[HSE06 hybrid DFT] HfZrO4 (Pc), Co on Hf's site, polar orthorhombic phase, Hf and Zr in alternate (001) planes, charge -3, spin 1, about C1 symmetry, nucleus: Co with 3 O at 2.02 to 2.09 Å, part of the defect and with the most spin (remark: not checked against measurements): ⁵⁹Co nuclear quadrupole coupling constant = 43.1 MHz, nuclear quadrupole coupling asymmetry η = 0.89
[r2SCAN+rVV10//rev-vdW-DF2] reaction HfCp2* → Hf(Cp)* + (Cp)* on Si-terminated HfSi(210) (axes b < c < a) (remark: this method puts whole depositions too far uphill): energy change of the surface reaction, each species adsorbed on its own = -0.16 eV
[binary-encounter-Bethe (BEB) theory on G0W0 levels//ωB97X-D3(BJ)] gaseous Ge(NMe2), name: (dimethylamido)germanium (remark: not checked against measurements): σ_ion (total, electron impact, 8 eV) = 0.405 Å², σ_ion (total, electron impact, 10 eV) = 1.09 Å², σ_ion (total, electron impact, 12 eV) = 2.01 Å², σ_ion (total, electron impact, 15 eV) = 3.44 Å², σ_ion (total, electron impact, 20 eV) = 6.22 Å², σ_ion (total, electron impact, 30 eV) = 9.92 Å²
[DFT (PBEsol)] PtSi (Pnma), MnP prototype, b < a < c setting, pure shear stress on (101) along [010], other strains free to relax (remark: in r2SCAN the structure is unstable, or nearly so, even before it's strained): true shear stress τ at γ = 17.5% = 7.91 GPa, true shear stress τ at γ = 19.2% = 7.82 GPa, true shear stress τ at γ = 21% = 4.29 GPa
[HSE06 hybrid DFT] theta-Al₂O₃, (F_O–F_O) defect complex, charge +1, spin 1/2, on the O site with 3 Al at a mean 1.83 Å and the O site with 3 Al at a mean 1.79 Å, about C1 symmetry, nucleus: O with 4 Al at 1.76 to 1.98 Å, 1.76 Å from the atom with the most spin (remark: this charge is never the stable one): ¹⁷O isotropic hyperfine coupling constant = -58.3 MHz, ¹⁷O anisotropic hfi parameter (A∥ − a)/2 = -6.57 MHz, ¹⁷O CQ = -0.68 MHz, nuclear quadrupole coupling asymmetry η = 0.59, spin-up minus spin-down electron count in the atom's Voronoi cell = 0.047 electrons, local s-channel spin population (PAW-sphere projection) = 0.006 electrons
[HSE06 hybrid DFT] monoclinic (P21/c) ZrO2 with V on 6.25% of the cation sites and N on 3.12% of the anion sites, stress-free, one quasi-random Zr30V2O62N2 cell (remark: not checked against measurements): shortest lattice parameter of the pseudocubic cell = 5.147 Å, intermediate-length cell edge in the pseudocubic setting = 5.165 Å, max(apc, bpc, cpc) = 5.323 Å
[ωB97X-D3(BJ)] the gas-phase protolysis Si(CH3)(NH2)3 + NH3 → Si(NH2)4 + CH4: singlet TS entropy relative to isolated reactants (T = 298 K, p = 1 bar) = -167.3 J/(mol K), ΔZPE‡ (singlet, relative to separated reactants) = 0.7 kJ mol⁻¹
[ωB97M(2) with measured sublimation enthalpies] reaction Cu(hfac)(cod)(g) + 8/3 NH3(g) → Cu(s) + cod(g) + 3/2 C2H2(g) + 2 CO(g) + 4/3 N2(g) + 6 HF(g), cod: 1,5-cyclooctadiene, hfac: hexafluoroacetylacetonate (remark: the same calculation in ωB97M-V missed its lab check): enthalpy change of the reaction at 298 K = 2.91 eV
[r2SCAN+rVV10] 4H-SiC(0001̄):H (1 ML, one H per top C atom), etch step (*Si)3CH + OH(g) → (*Si)3C• + H2O(g) (OH• taking H), 0.98 nm² slab cell (remark: not checked against measurements; on the hexagonally stacked one of this polytype's two terraces; the gas has taken charge in one state, which semilocal DFT tends to put too low): pre-reaction adsorption energy, negative for a bound state = -0.39 eV
[ωB97M-V/SMD//B3LYP-D4] the aqueous cleavage of the Si-Si bond of Si(SiH3)2(OH)-SiH3 (a cluster model of silicon) by NH3, 3 further explicit waters, etchant at 1 mol/L, associative path (remark: this method missed its lab check; rough, as its top isn't a saddle): Gibbs free energy barrier at 25 °C (largest rise from the reactants or any preceding minimum) = 117.1 kJ mol⁻¹, log10(k_Eyring/s⁻¹) per bond at 25 °C with 1 mol/L etchant = -7.7, decimal logarithm of the second-order Eyring rate coefficient per bond in dm³ mol⁻¹ s⁻¹ at 25 °C and infinite dilution = -7.7
[HSE06-D3(BJ)//r2SCAN+rVV10] fivefold-coordinated site on GaF₃(011̄2), reaction Ga* + 3 F* + PEt3(g) → Ga vacancy + GaF3(PEt3)(g) at a top Ga atom (originally bonded to 5 F), 2.01 nm² slab cell (remark: not checked against measurements): overall reaction energy per removed atom = 2.30 eV
[r2SCAN on HSE06 geometries] zinc-blende GaP (F4̄3m), (Mg_Ga–Mg_Ga) defect complex, charge -1, spin 1/2, about C2v symmetry, nucleus: P with 2 Ga at 2.30 to 2.31 Å and 2 Mg at 2.49 to 2.50 Å, with the most spin (remark: probably depends on the cell's size; the isotropic part lacks core polarization): isotropic hfcc a(³¹P) = 80.7 MHz, b(³¹P) (A∥ = a + 2b) = 91.9 MHz
[harmonic transition-state theory on RPBE//rev-vdW-DF2] reaction Ru(Me-amd)2(CO)2* → Ru(CH3NC(CH3)NCH2)(Me-amd)(CO)2* + H* on Ru(10-15) precovered with 5.9 NH per nm², 1.69 nm² cell, Me-amd: N,N'-dimethylacetamidinate (remark: the layer rearranges into a higher form than its reference, and a lower one may exist; the search may have missed a lower arrangement of the layer; may be too fast, as any rise to the separated fragments isn't counted): log10(reaction probability per collision from the gas) at 300 °C, site blocking by the layer ignored = -28.9
[r2SCAN-D4/SMD//B3LYP-D4] oxidation of the Ge–Si bond in SiGe (modeled as a Ge(OH)₃-SiH₃ cluster) by H₂O₂ together with F⁻ in aqueous solution, multi-step oxidation pathway, 3 extra explicit waters, 1 mol L⁻¹ pre-associated etchant (remark: this method missed its lab check): Gibbs energy of the third intermediate relative to the separated reactants, with the bond broken and nothing in its place, 25 °C = -36.3 kJ mol⁻¹, TS4 Gibbs energy ΔG referenced to the separate reactants at 25 °C (Si–F bond rupture) = 15.6 kJ mol⁻¹, Gibbs energy of the fourth intermediate relative to the separated reactants (with the bond broken and nothing in its place, 25 °C) = -11.0 kJ/mol, Gibbs energy of the fifth transition state relative to the separated reactants (Ge-O forms, O-O breaks and H transfer, 25 °C) = 5.0 kJ/mol, ΔG(separated reactants → product complex) at 25 °C = -446.2 kJ mol⁻¹
[LAK on r2SCAN geometries] amorphous In-Ga mixed oxide with a molar In-to-Ga ratio of 2:1, O atom (bonded to 2 In and 1 Ga; to 3 In and 1 Ga without the defect; 1.70 Å from the defect) at interstitial H (charge -1; as a hydroxyl; nearest metals In at 2.6 Å, In at 2.6 Å, In at 2.6 Å, Ga at 2.8 Å and In at 2.9 Å) (remark: such values missed their lab check; a learned potential made the glass; it may ionize in a larger cell; metals trap two of the electrons, and in HSE06 such forms are almost never as stable as charge +1): C_Q (e²qQ/h) of ¹⁷O = 3.43 MHz
[r2SCAN molecular dynamics] clean Si(100)-p(2×2) asymmetric-dimer surface after addition of 13.5 F/nm², one impact of a neutral 35 eV Ar atom, normally incident, aim offset 0.1 Å from the highest Si atom, line passing F (0.8 Å above the top) at 1.30 Å and F (0.6 Å above the top) at 1.50 Å, slab 0 K, depth origin at the host's highest atom, increasing downward, negative above (remark: one trajectory, not a mean): projectile depth at 1 fs = -3.75 Å, projectile depth at 6 fs = -3.10 Å, projectile depth at 11 fs = -2.45 Å, projectile depth at 16.4 fs = -1.81 Å, projectile depth at 21.8 fs = -1.33 Å, projectile depth at 27.8 fs = -1.19 Å
[DD-PBE0 on HSE06 geometries] cassiterite (O₂Sn), Zn_Sn defect, charge +2, spin 2, approx. C2v (remark: a lower, rearranged state exists): total net spin on oxygen atoms = 4.05 electrons, total net spin on tin atoms = -0.06 electrons, total net spin on zinc atoms = 0.01 electrons
[RPBE] cluster of 5 Mn atoms on the bare NiAl(110) surface, lowest-energy structure found, unreacted with the surface (remark: the same calculation in r2SCAN+rVV10 missed its lab check): −E_form per atom of the adsorbed cluster, relative to isolated adatoms (positive = stable) = 0.22 eV, energy cost of splitting off one atom as an isolated adatom = 0.55 eV, Eb/n relative to isolated gas-phase atoms (positive = bound) = 2.54 eV, energy cost of dividing into two surface-bound clusters with 3 and 2 atoms = 0.80 eV
[binary-encounter-Bethe (BEB) theory on G0W0 levels//ωB97X-D3(BJ)] gaseous TiClBr2, name: dibromochlorotitanium (remark: not checked against measurements): ionization rate constant Kiz for Maxwellian electrons at Te = 2 eV = 3.8e-16 m³/s, ionization rate constant Kiz for Maxwellian electrons at Te = 3 eV = 3.5e-15 m³/s, ionization rate constant Kiz for Maxwellian electrons at Te = 5 eV = 2.3e-14 m³/s, ionization rate constant Kiz for Maxwellian electrons at Te = 10 eV = 1.2e-13 m³/s
[r2SCAN on HSE06 geometries] wurtzite OZn, Mo_Zn defect, charge +2, spin 1, about C3v symmetry, nucleus: Mo with 5 O at 1.91 to 2.19 Å, part of the defect and with the most spin (remark: not checked against measurements): ⁹⁵Mo nuclear quadrupole coupling constant = 6.16 MHz
[r2SCAN+rVV10] β-Si3N4(0001) with 6.0 NH2 and 6.0 NH per nm², etch step (*N)2(*NH)SiF + HF(g) → (*N)2SiF2···*NH2 (HF adding across the Si-N back bond (to *NH); biaxially strained by +2%), 1.56 nm² cell (remark: not checked against measurements): pre-reaction adsorption energy (negative = favorable) = -0.82 eV
[HSE06-D3(BJ)//r2SCAN+rVV10] ScF3(100) at its sixfold site, reaction Sc* + F* + SiBr4(g) → ScBr* + SiFBr3(g) at a top Sc atom (originally bonded to 6 F), 1.62 nm² cell (remark: not checked against measurements): ΔE_uptake of the ligand = -0.48 eV
[HSE06 hybrid DFT] bixbyite In2O3 (Ia-3), Mo on In's site next to interstitial F, in its lowest form at each charge (remark: the supercell may bias an open shell's anisotropy; a charge isn't stable at this strain; not checked against measurements): (+1/0) charge transition level above the VBM at +1.5% hydrostatic volume change = 2.552 eV, (+1/0) transition level above the valence band maximum under +2% biaxial (001) in-plane strain, for the lowest-energy orientation = 2.562 eV
[rev-vdW-DF2] reaction Si₂Cl₆* → SiCl₂SiCl₃* + Cl* on Si-terminated IrSi(011) (axes b < a < c) precovered with 10.2 P per nm², slab cell with a surface area of 1.57 nm² (remark: this method missed its lab check on clean surfaces' barriers; the surface itself rearranges; the layer rearranges into a higher form than its reference, and a lower one may exist; an adsorbed state may be short-lived; the saddle has no imaginary mode on a rigid slab; DFT didn't follow the whole path): activation energy of the reverse reaction from the separately adsorbed products = 0.40 eV